Calculated properties

Conduction-band electrons in Rh₃InPbS₂ (R-3m) was studied in HSE06 + spin-orbit coupling, where its Seebeck coefficient S at T = 600 K and doping concentration 1e+18 cm⁻³ equals -20 μV/K, its Seebeck coefficient S at T = 600 K and doping concentration 1e+19 cm⁻³ equals -20 μV/K, its Seebeck coefficient S at T = 600 K and doping concentration 1e+20 cm⁻³ equals -22 μV/K and its Seebeck coefficient S at T = 600 K and doping concentration 1e+21 cm⁻³ equals -31 μV/K.